DFT results

AlNiV (space group P4mm); r²SCAN; formation energy from the elements: -0.38 eV per atom
Ba3O6P2 (space group P-1); r²SCAN; formation energy from the elements: -2.76 eV per atom
HgIn4Mg15 (space group P4/mmm); r²SCAN; formation energy from the elements: -0.12 eV per atom
chalcopyrite As2SiZn; r2SCAN+rVV10; formation energy from the elements: -0.27 eV per atom [lab value: formation enthalpy -92.9 kJ/mol]
K2P2S6 (space group Immm); r2SCAN+rVV10; formation energy from the elements: -0.80 eV per atom
Ag3Pd7 (space group C2/m), no spin; r²SCAN; formation energy from the elements: -0.03 eV per atom
CoF2 (space group P42/mnm); HSE06; formation energy from the elements: -2.52 eV per atom [lab value: formation enthalpy -692 kJ/mol (single crystal, 298 K)]
TlTeSe2 (space group P-1); r2SCAN+rVV10; formation energy from the elements: -0.17 eV per atom
Cl3GeLi (space group R3c); r2SCAN+rVV10; formation energy from the elements: -1.40 eV per atom
Mg2RuH6 (space group Fm-3m); r²SCAN; formation energy from the elements: -0.40 eV per atom
C2CaO6Sr (space group Pmc21); r2SCAN+rVV10; formation energy from the elements: -2.49 eV per atom
Ti5Sb (space group Cmmm); r²SCAN; formation energy from the elements: -0.27 eV per atom